Calculated properties

With HSE06, we obtain for monoclinic HgSe6Br2 (space group C2/m) a theoretical band-gap energy of 1.87 eV.
With HSE06, we obtain for hexagonal SnBr2 (tin bromide) (space group P6_3/m) a theoretical min. direct gap of 3.19 eV. Experimentally, SnBr2 (Pnma) has a band gap of 3.4 eV.
With PBE, we obtain for trigonal Si3B2N6 (space group P31m) a cell volume per atom of 8.9 Å^3/atom.
With r2SCAN, we obtain for chalcopyrite LiInTe2 (space group I-42d) a crystallographic density D_x of 4.69 g/cm3, an energy relative to the most stable decomposition products of -55 meV per atom and a cohesion energy of 2.91 eV atom⁻¹. Measurements on it find a density of 4.87 g/cm³ (tetragonal).